Calculated properties

When GaKGe2F8 (No. 2) is calculated with r2SCAN+rVV10, the effective mass of electrons is 0.80 m_e.
When C17H15BrN2O2 (No. 2) is calculated with r2SCAN+rVV10, the effective mass of electrons is 25.00 m_e.
When C10H9BrN2O3 (No. 2) is calculated with r2SCAN+rVV10, the effective mass of electrons is 6.90 m_e.
We ran r²SCAN on KNb3O12Se2 (No. 57) and found that its effective mass of electrons is 1.40 m_e.
When shannonite (Pb2O4C) is calculated with r²SCAN, the effective mass of electrons is 1.00 m_e.
When GaSr3Na3As4 (No. 186) is calculated with r2SCAN+rVV10, the effective mass of electrons is 0.23 m_e.
When AuCm3O6 (No. 2) is calculated with r²SCAN, the effective mass of electrons is 1.90 m_e.
We ran r2SCAN+U on TiPu2F8 (No. 12) and found that its effective mass of electrons is 15.00 m_e.
When CeKFr2F6 (No. 225) is calculated with r2SCAN+U, the effective mass of electrons is 0.44 m_e.
When Ga2Ca3P4 (No. 58) is calculated with r²SCAN, the effective mass of electrons is 0.36 m_e.
We ran r²SCAN on InCa2F7 (No. 14) and found that its effective mass of electrons is 0.63 m_e.
When C18H13ClN2O (No. 2) is calculated with r2SCAN+rVV10, the effective mass of electrons is 4.80 m_e.
We ran r2SCAN+rVV10 on C8H13Cl2N5O4Zn (P-1) and found that its effective mass of electrons is 23.00 m_e.
We ran r2SCAN+U on inverse spinel Ga2NiO4 (No. 74) and found that its effective mass of electrons is 0.29 m_e.
When RbAgSrCl4 (P21/m) is calculated with r2SCAN+rVV10, the effective mass of electrons is 0.47 m_e.
When Fr2NiPo2 (Immm) is calculated with r2SCAN+rVV10, the effective mass of electrons is 0.70 m_e.